cubic AlNbO$_{4}$ [F$\bar{4}$3m]; r2SCAN+D3(BJ)-ATM; formation energy -2.95 eV/atom
Zr5VN6 [P-3m1]; DFT (PBEsol) (remark: not the ground state; doubtful); formation energy -1.77 eV/atom
rhombohedral AlB$_{4}$As$_{5}$ [R3m]; WC (remark: doubtful: it includes the strain energy of another functional's geometry); formation energy 0.04 eV/atom
trigonal In$_{3}$AlPN$_{3}$ [P3m1]; r2SCAN meta-GGA; formation energy -0.29 eV/atom
cubic MgHfRuRh [F$\bar{4}$3m]; r2SCAN meta-GGA; formation energy -0.66 eV/atom
rhombohedral In$_{2}$Ga$_{2}$P$_{3}$Bi [R3m]; DFT (PBEsol); formation energy -0.13 eV/atom
CdPbBr6 [R-3]; DFT (PBEsol); formation energy -0.68 eV/atom
cubic In$_{3}$TaS$_{4}$ [I$\bar{4}$3m]; DFT (PBEsol); formation energy -0.54 eV/atom
CdTe5 [P2/m]; r2SCAN meta-GGA; formation energy -0.08 eV/atom
rhombohedral Pb$_{4}$PtS$_{4}$Se [R$\bar{3}$m]; DFT (PBEsol); formation energy -0.39 eV/atom
WC-type ZrS [P-6m2]; HSE06 hybrid DFT; formation energy -1.86 eV/atom
MgPtAl5 [P4/mmm]; DFT-LDA; formation energy -0.36 eV/atom
trigonal ScGa$_{2}$AlN$_{4}$ [P3m1]; PET-OMat-S (machine-learned potential); formation energy -1.00 eV/atom
trigonal Rh$_{3}$Zn$_{2}$Sb [P$\bar{3}$m1]; SevenNet-l3i5 (machine-learned potential); formation energy -0.42 eV/atom
trigonal ZrReS$_{2}$Te$_{2}$ [P3m1]; DFT-LDA; formation energy -0.60 eV/atom
Co3Ag2Ru3 [P3m1]; HSE06 hybrid DFT (remark: not the ground state; doubtful); formation energy 0.22 eV/atom
tetragonal Sc$_{2}$RuCo [P4/mmm]; r2SCAN meta-GGA; formation energy -0.43 eV/atom
Hg₃SSeTe [Imm2, #44]; PET-OMat-S (machine-learned potential); formation energy -0.14 eV/atom
tetragonal Rb$_{2}$MgSiS$_{4}$ [I$\bar{4}$2m]; r2SCAN+D3(BJ)-ATM+SOC; formation energy -1.43 eV/atom
monoclinic InGaBSb$_{3}$ [Cm]; PET-MAD-S 1.6 (machine-learned potential); formation energy 0.06 eV/atom
β-SrGeP$_{2}$O$_{8}$; DFT (PBEsol); formation energy -2.45 eV/atom
tetragonal LaInTe [P4/nmm]; PBEsol+D3(BJ) (remark: doubtful: it includes the strain energy of another functional's geometry); formation energy -0.96 eV/atom
Ba3S2Te [P-3m1]; PET-OMAD-S+D3(BJ) (machine-learned potential); formation energy -2.07 eV/atom
tetragonal Ti$_{4}$Ta$_{4}$Se$_{3}$S [I4mm]; r2SCAN meta-GGA (remark: doubtful: it includes the strain energy of another functional's geometry); formation energy -0.90 eV/atom